Calculations on a gallium substitutional on hafnium in ordered Hf<sub>0.5</sub>Zr<sub>0.5</sub>O<sub>2</sub> [No. 7] (polar orthorhombic phase, Hf and Zr in alternate (001) planes, charge 0, spin 1/2, about C1 symmetry, nucleus: O with 2 Hf at 2.02 to 2.23 Å and 1 Zr at 2.17 Å, 2.61 Å from the atom with the most spin) with HSE06 (remark: a lower, rearranged state exists) yield a principal component of A(¹⁷O) with the smallest absolute value of -0.78 MHz, an oxygen-17 hyperfine interaction tensor eigenvalue with the middle absolute value of -1.06 MHz, a largest-magnitude principal value of the ¹⁷O hyperfine tensor of -40.0 MHz and a core correction A<sub>1c</sub> to the ¹⁷O Fermi-contact hyperfine coupling of 11.0 MHz.